Simulation summary

r2SCAN+SOC run on orthorhombic Ru2Si in No. 62 (remark: not checked against measurements) finished: A_FS (sum of spin-up and spin-down) = 23.3 Å⁻², mean Fermi velocity v_F = 3.23 ×10⁵ m/s, electronic density of states at the Fermi energy, N(E_F) = 0.712 states/(eV atom)